Calculated properties

| formula | symmetry | functional | average distance from Hg to its 6 nearest neighbors [Å] |
|---|---|---|---|
| PbHgSSe | No. 10 | PBEsol | 3.760 |